[rev-vdW-DF2] substitutional Mo at the W site 5.1 Å below the Si-terminated (112) surface of tetragonal WSi2: z(Mo) − z(top atoms of clean surface) = -5.11 angstrom, displacement Δr of Mo from its nominal lattice site = 0.00 angstrom, shortest Mo–Si distance = 2.58 angstrom, net Bader charge of Mo = 0.15 e, maximum host-atom displacement = 0.19 angstrom